First-principles data

With r2SCAN+rVV10, we obtain for C4H12N6NiS2 (P21/c) an effective electron mass at 6° to the a* axis of 2.1 m₀, an electron effective mass at 6° from the c axis of 3.5 m₀ and a m_e* along b of 9.8 m₀.

Calculations on CuCrZrS4 (P2/m) with DFT (r2SCAN) yield a S 3p-band center vs. VBM (occupied states) of -3.66 eV.

Calculations on La2Cu5Si3 (Ibam) with DFT (r2SCAN) yield a free-carrier plasma energy without interband screening of 3.37 eV, a lowest of the three principal unscreened plasma energies of 3.25 eV, an energy of the lowest-lying plasmon of 14.31 eV, a −Re(ε)/Im(ε) at a wavelength of 633 nm of 0.25, a fraction of incident sunlight absorbed by an opaque specimen of 42 % and a visible light transmittance of a 10 nm film of 40 %.

Calculations on Ba3ZnIn3 (C2/m) with DFT (r2SCAN) yield a density of states at the Fermi energy of 0.52 per eV per atom.

Calculations on the 193Ir Mössbauer spectrum of GeIrTe (P21) with DFT (r2SCAN) yield a mean IS (vs. metallic Ir) of -0.30 mm/s.

Calculations on ordered Mg0.5Zn0.5S (Cm) with hybrid DFT (HSE06) yield a calculated electronic band gap of 3.87 eV.

With r2SCAN+rVV10, we obtain for C6H4BClFIO2 (P-1) an energy above the convex hull of 357 meV per atom, a cohesive energy E_c of 4.94 eV/atom, a mass per unit volume of 2.51 g cm⁻³ and a formation enthalpy with spin-orbit coupling of -0.491 eV/atom.

Calculations on AgAlMo2O8 (C2/c) with DFT (r2SCAN) yield a mean net atomic charge of Ag from Bader analysis of 0.77 e, a mean net atomic charge of Al from Bader analysis of 2.61 e, a mean net atomic charge of Mo from Bader analysis of 2.76 e and a mean net atomic charge of O from Bader analysis of -1.11 e.